DFT results

Formula  Symmetry  System  Theory  Remark  Result
Ni8Pd3As4  #225  point defect Ga_i  r2SCAN  -  volume change on inserting one Ga atom 24.4 Å³; net cell magnetic moment change ΔM for one added Ga atom 0.00 μB
Fe9Co7  #221  point defect Ga_i  r2SCAN  -  volume change on inserting one Ga atom 22.5 Å³; net cell magnetic moment change ΔM for one added Ga atom -1.21 μB
Ti3Se  #63  point defect Ga_i  r2SCAN  with one Se atom pushed out of its site  volume change on inserting one Ga atom 24.1 Å³
ordered Hf0.5Ti0.5N  #166  point defect Ga_i  r2SCAN  with one N atom pushed out of its site  volume change on inserting one Ga atom 26.6 Å³
Cd5ZnO6  #12  point defect Ga_i  r2SCAN  -  volume change on inserting one Ga atom 36.1 Å³; net cell magnetic moment change ΔM for one added Ga atom 0.00 μB
ordered TiGe0.5Si1.5  #59  point defect Ga_i  r2SCAN  with one Si atom pushed out of its site  volume change on inserting one Ga atom 23.2 Å³
Zr4N5  #12  point defect Ga_i  r2SCAN  with one Zr atom pushed out of its site  volume change on inserting one Ga atom -2.2 Å³
TiGeSi  #15  point defect Ga_i  r2SCAN  -  volume change on inserting one Ga atom 23.5 Å³; net cell magnetic moment change ΔM for one added Ga atom 0.00 μB